| formula | space group | method | result |
|---|---|---|---|
| Mg5Sn2Ge2 | Cmce | r2SCAN meta-GGA | resistivity times mean free path along worst axis 337 ×10⁻¹⁶ Ω m² |
| CaIn2Sb | I-4m2 | r2SCAN+rVV10 | resistivity times mean free path along worst axis 20.2 ×10⁻¹⁶ Ω m² |
| Sc2GaSi2 | P4/mbm | r2SCAN meta-GGA | resistivity times mean free path along worst axis 22.5 ×10⁻¹⁶ Ω m² |
| ScFeB2 | Pnma | r2SCAN meta-GGA | resistivity times mean free path along worst axis 67.7 ×10⁻¹⁶ Ω m²; spin polarisation of current 20 % |
| ZrRu6P4 | P-6m2 | r2SCAN meta-GGA | resistivity times mean free path along worst axis 36.1 ×10⁻¹⁶ Ω m² |
| SrMgPdZn | R3m | r2SCAN meta-GGA | resistivity times mean free path along worst axis 23.6 ×10⁻¹⁶ Ω m² |
| NpPt6B2 | P6/mmm | r2SCAN meta-GGA | resistivity times mean free path along worst axis 17.2 ×10⁻¹⁶ Ω m² |
| Sc8CP3Te4 | R-3m | r2SCAN meta-GGA | resistivity times mean free path along worst axis 63.3 ×10⁻¹⁶ Ω m² |